* Sc3AuO6 (P-1): r2SCAN+D3(BJ) mean atomic volume 11.3 A^3/atom